We ran transition-state theory on RPBE//r²SCAN+rVV10 on the etch step (*Si)(*SiH)2SiH + HF(g) → (*Si)(*SiH)2SiF + H2(g) (HF replacing H) on slab of Si(110) whose top-layer atoms are each capped with one H (simulation cell of 1.25 nm²) (remark: r2SCAN+rVV10 missed its lab check on barriers) and found that its log10 of the rate of crossing the barrier in s⁻¹ (from the gas at 1 Torr, per free site, 25 °C) is -20.5, its log10 of the rate of crossing the barrier in s⁻¹ (from the gas at 1 Torr, per free site, 250 °C) is -10.3 and its log10 of the rate of crossing the barrier in s⁻¹ (from the gas at 1 Torr, per free site, 600 °C) is -4.7.
When the etch step (*O)SiF3 + NH3(g) → *OH + SiF3(NH2)(g) (NH3 breaking the last Si-O back bond; once the site has reacted with 2 HF) on α-cristobalite SiO2(101) with 4.9 single silanols per nm² (1.63 nm² cell) is calculated with transition-state theory on HSE06-D3(BJ)//r²SCAN+rVV10 with a ωB97M-V cluster correction (remark: r2SCAN+rVV10 missed its lab check on barriers; a higher saddle may lie on the way; a lower path may exist), the log10 of the rate of crossing the barrier in s⁻¹ (from the gas at 1 Torr, per free site, 250 °C) is -6.2, the log10 of the rate of crossing the barrier in s⁻¹ (from the gas at 1 Torr, per free site, 600 °C) is -3.1, the log10 of the rate constant of crossing the barrier in s⁻¹ (from the adsorbed state, 25 °C) is -13.2, the log10 of the rate constant of crossing the barrier in s⁻¹ (from the adsorbed state, 250 °C) is -1.8 and the log10 of the rate constant of crossing the barrier in s⁻¹ (from the adsorbed state, 600 °C) is 4.3.